PBE+D3 gives monoclinic SrSeO4 (strontium selenate) (P2_1/c, #14) a calculated electronic band gap of 3.74 eV. r2SCAN meta-GGA predicts that rutile-type iridium(IV) oxide has a cohesive energy (E_c) of 5.22 eV/atom. When IrO2 (P42/mnm) is measured, the cohesive energy is 4.6736 eV per atom (tetragonal, 0 K). vdW-DF-cx predicts that bixbyite In2O3 (Ia-3) has a ΔE_f of -1.68 eV/atom. Experiment gives In2O3 (Ia-3) a formation enthalpy of -930.9 kJ/mol (298 K). RPBE predicts that pyrite FeS2 (Pa-3) has a high-frequency dielectric constant ε_∞ of 20.4. Experimentally, it has an electronic permittivity of 21.32 (infrared reflectivity oscillator fit).